{"compound": "a-InGaZnO4", "system": "O atom (bonded to 2 Ga and 1 Zn; 3.83 Å from the defect) at an O vacancy holding one H (charge -1; as H on metal; the missing O was bonded to 2 Ga and 1 Zn; nearest metals Ga at 1.6 Å, Zn at 1.6 Å, Ga at 1.9 Å, Zn at 3.6 Å and Ga at 3.8 Å)", "method": "LAK on r²SCAN geometries", "remark": "such values missed their lab check; a learned potential made the glass; metals trap two of the electrons, and in HSE06 such forms are almost never as stable as charge +1; includes a lasting rearrangement of the glass", "quadrupole coupling C_Q of ¹⁷O [MHz]": 4.28}
{"compound": "amorphous InGaZnO_x (In/Ga/Zn molar ratio 3/1/2)", "system": "O atom (bonded to 1 Ga and 3 Zn; 3.61 Å from the defect) at interstitial H (charge -1; as a hydroxyl; nearest metals In at 2.4 Å, In at 2.5 Å, Ga at 2.6 Å, Zn at 2.7 Å and Zn at 2.8 Å)", "method": "HSE06 on r²SCAN geometries", "remark": "such values missed their lab check; a learned potential made the glass; metals trap two of the electrons, and in HSE06 such forms are almost never as stable as charge +1", "quadrupole coupling C_Q of ¹⁷O [MHz]": -3.78}
{"compound": "amorphous InGaZnO_x (In/Ga/Zn molar ratio 1/1/2)", "system": "O atom (bonded to 1 In and 3 Zn; 3.27 Å from the defect) at an O vacancy (charge 0; the missing O was bonded to 1 In, 1 Ga and 2 Zn; nearest metals Ga at 1.7 Å, Zn at 1.7 Å, In at 1.8 Å, Zn at 2.3 Å and In at 3.4 Å)", "method": "HSE06 on r²SCAN geometries", "remark": "such values missed their lab check; a learned potential made the glass", "quadrupole coupling C_Q of ¹⁷O [MHz]": 3.77}
{"compound": "amorphous InGaZnO_x (In/Ga/Zn molar ratio 2/1/1)", "system": "O atom (bonded to 3 In; to 4 In without the defect; 2.38 Å from the defect) at an O vacancy holding two H (charge +2; as one H on metal and a hydroxyl; the missing O was bonded to 3 In; nearest metals In at 1.9 Å, In at 2.1 Å, In at 2.3 Å, In at 3.1 Å and Ga at 3.3 Å)", "method": "LAK on r²SCAN geometries", "remark": "such values missed their lab check; a learned potential made the glass", "quadrupole coupling C_Q of ¹⁷O [MHz]": 4.82}
{"compound": "amorphous InGaZnO_x (In/Ga/Zn molar ratio 5/1/3)", "system": "O atom (bonded to 1 In and 3 Zn; 2.54 Å from the defect) at interstitial H (charge -1; as H on metal; nearest metals Zn at 1.7 Å, In at 1.7 Å, Zn at 2.5 Å, In at 3.1 Å and In at 3.3 Å)", "method": "LAK on r²SCAN geometries", "remark": "such values missed their lab check; a learned potential made the glass; usually not the lowest form at this charge", "quadrupole coupling C_Q of ¹⁷O [MHz]": 2.37}
{"compound": "In-Zn-O in the amorphous phase (In:Zn at. ratio 1:1)", "system": "O atom (bonded to 2 In and 3 Zn; 3.11 Å from the defect) at interstitial H (charge -1; as H on metal; nearest metals Zn at 1.6 Å, Zn at 1.8 Å, In at 2.6 Å, In at 2.8 Å and Zn at 3.2 Å)", "method": "LAK on r²SCAN geometries", "remark": "such values missed their lab check; a learned potential made the glass; usually not the lowest form at this charge; includes a lasting rearrangement of the glass", "quadrupole coupling C_Q of ¹⁷O [MHz]": 1.50}
{"compound": "amorphous InGaZnO_x (In/Ga/Zn molar ratio 2/1/2)", "system": "O atom (bonded to 2 In and 1 Ga; 3.10 Å from the defect) at an O vacancy holding one H (charge +1; as H on metal; the missing O was bonded to 3 In and 1 Ga; nearest metals Ga at 1.8 Å, In at 2.4 Å, In at 2.5 Å, In at 2.5 Å and Ga at 3.6 Å)", "method": "r2SCAN", "remark": "such values missed their lab check; a learned potential made the glass", "quadrupole coupling C_Q of ¹⁷O [MHz]": 5.75, "field-gradient asymmetry η": 0.07}
{"compound": "In-Ga-O in the amorphous phase (In:Ga at. ratio 1:5)", "system": "O atom (bonded to 3 Ga; 3.64 Å from the defect) at interstitial H (charge +1; as a hydroxyl; nearest metals Ga at 2.3 Å, Ga at 2.4 Å, Ga at 2.5 Å, In at 3.1 Å and In at 3.2 Å)", "method": "r2SCAN", "remark": "such values missed their lab check; a learned potential made the glass", "quadrupole coupling C_Q of ¹⁷O [MHz]": 5.57, "field-gradient asymmetry η": 0.56}
{"compound": "amorphous InGaZnO_x (In/Ga/Zn molar ratio 1/2/1)", "system": "O atom (bonded to 3 Ga; 3.21 Å from the defect) at an O vacancy (charge 0; the missing O was bonded to 1 In, 2 Ga and 1 Zn; nearest metals In at 1.4 Å, Ga at 1.8 Å, Zn at 2.5 Å, Ga at 2.5 Å and Ga at 3.5 Å)", "method": "r2SCAN", "remark": "such values missed their lab check; a learned potential made the glass", "quadrupole coupling C_Q of ¹⁷O [MHz]": 5.22, "field-gradient asymmetry η": 0.11}